DFT results

crystal  symmetry  method  result
Sc₂MnPtC  P4/mmm, no. 123  DFT-r2SCAN  imaginary part of the interband dielectric function at 3 eV 12; imaginary part of the interband dielectric function at 5 eV 8.1
BaTi₄S₈  R3̄m, no. 166  DFT-r2SCAN  nearest-neighbour Ti–S distance 2.43 Å; nearest-neighbour Ba–S distance 3.12 Å
LaPdGa3  I4mm  DFT-r2SCAN  energy width ΔE of the hyperbolic window 0.00 eV; mean imaginary dielectric constant ε₂ due to interband transitions at wavelengths of 800 to 2500 nm 41
BaSrInWO₆  C2/c, no. 15  r2SCAN+U shifted to the HSE06 gap  real part of the refractive index at 589 nm with the electric field 16° off the a axis 2.16; principal refractive index at 589 nm (axis inclined 16° to c) 2.18; refractive index n along [010] at λ = 589 nm 2.23
Ca₂Rh₄Ga₃Sn  P4̄m2, no. 115  DFT-r2SCAN  modulus of rigidity 25.7 GPa; Young's modulus (Y) 71.6 GPa; negative ratio of transverse to axial strain 0.39; D_calc 7.21 g/cm³; bulk modulus of elasticity 110 GPa; universal anisotropy factor AU 0.41
PuMnBe₂H₈  P3̄1m, no. 162  DFT-r2SCAN  magnitude of CQ(Be) 0.765 MHz; highest ν_NQR(Be) 0.382 MHz
MgRhGa2  P21/c  DFT-r2SCAN  elastic modulus c46 4.4 GPa
Ca₂MnVO₆  P1̄, no. 2  r2SCAN+U  formation enthalpy -2.75 eV atom⁻¹